Computed values

- the reaction Pt(MeCp)(CH3)3* → Pt(CH3)3* + (MeCp)* on Pt(111): harmonic transition-state theory on r²SCAN+rVV10//rev-vdW-DF2 (remark: the same calculation in rev-vdW-DF2 missed its lab check on barriers) lg(k_fwd/s⁻¹) at 200 °C 8.6, lg(k_fwd/s⁻¹) at 300 °C 9.3, lg(k_fwd/s⁻¹) at 400 °C 9.8, log10 of the reverse rate constant in s⁻¹ at 300 °C, per site at unit coverages -12.7, log₁₀ of the surface reaction probability per collision from the gas phase at 300 °C 0.0
- *IrH(CO)₃ → *Ir(CO)₃ + *H over Ir(111): harmonic transition-state theory on optB88-vdW//rev-vdW-DF2 (remark: the same calculation in rev-vdW-DF2 missed its lab check on barriers) lg(k_fwd/s⁻¹) at 200 °C 12.3, lg(k_fwd/s⁻¹) at 300 °C 12.5, lg(k_fwd/s⁻¹) at 400 °C 12.6, log10 of the reverse rate constant in s⁻¹ at 300 °C, per site at unit coverages 10.6
- SiI₂N(C(CH₃)(NCH₃))(CH₃)_ad → SiIN(C(CH₃)(NCH₃))(CH₃)_ad + I_ad on NiSi₂(111) (Si termination): harmonic transition-state theory on RPBE//rev-vdW-DF2 (remark: no saddle was found on the path) lg(k_fwd/s⁻¹) at 200 °C 13.0, lg(k_fwd/s⁻¹) at 300 °C 13.1, lg(k_fwd/s⁻¹) at 400 °C 13.1, log10 of the reverse rate constant in s⁻¹ at 300 °C, per site at unit coverages 6.9
- *CH₃CNHCH₃ → *CH₃CNHCH₂ + *H over Ru(0001): harmonic transition-state theory on RPBE//rev-vdW-DF2 lg(k_fwd/s⁻¹) at 200 °C 4.3, lg(k_fwd/s⁻¹) at 300 °C 5.8, lg(k_fwd/s⁻¹) at 400 °C 6.8, log10 of the reverse rate constant in s⁻¹ at 300 °C, per site at unit coverages 6.3
- dissociation of adsorbed CHNH into adsorbed CNH and an adsorbed H atom on Si-terminated MnP-type RhSi(011) (axes b < a < c): harmonic transition-state theory on r²SCAN+rVV10//rev-vdW-DF2 (remark: the same calculation in rev-vdW-DF2 missed its lab check on barriers) lg(k_fwd/s⁻¹) at 200 °C 0.1, lg(k_fwd/s⁻¹) at 300 °C 2.4, lg(k_fwd/s⁻¹) at 400 °C 4.0, log10 of the reverse rate constant in s⁻¹ at 300 °C, per site at unit coverages 8.1
- CHCHC* dissociation into CHC* and CH* on I-precovered Rh(111) (4.0 I/nm²), surface cell area 1.01 nm²: harmonic transition-state theory on r²SCAN+rVV10//rev-vdW-DF2 (remark: the same calculation in rev-vdW-DF2 missed its lab check on clean surfaces' barriers; the slab's lower magnetic state isn't used) lg(k_fwd/s⁻¹) at 200 °C 0.6, lg(k_fwd/s⁻¹) at 300 °C 2.8, lg(k_fwd/s⁻¹) at 400 °C 4.4, log10 of the reverse rate constant in s⁻¹ at 300 °C, per site at unit coverages 4.7
- *CH₂CCHC(CH₂)OH → *CH₂CCHC(CH₂)O + *H over Mo(111): harmonic transition-state theory on rev-vdW-DF2 (remark: this method missed its lab check on barriers) lg(k_fwd/s⁻¹) at 200 °C 13.0, lg(k_fwd/s⁻¹) at 300 °C 13.0, lg(k_fwd/s⁻¹) at 400 °C 13.1, log10 of the reverse rate constant in s⁻¹ at 300 °C, per site at unit coverages 0.7, log₁₀ of the surface reaction probability per collision from the gas phase at 300 °C 0.0
- the reaction SiHI2* → SiI2* + H* on Si-terminated hexagonal MoSi2(10-11): harmonic transition-state theory on r²SCAN+rVV10//rev-vdW-DF2 (remark: the same calculation in rev-vdW-DF2 missed its lab check on barriers; the surface itself rearranges; an adsorbate has partly split; the saddle has no imaginary mode on a rigid slab; the barrier may be too low, as DFT didn't follow the whole path) lg(k_fwd/s⁻¹) at 200 °C 10.3, lg(k_fwd/s⁻¹) at 300 °C 10.7, lg(k_fwd/s⁻¹) at 400 °C 11.0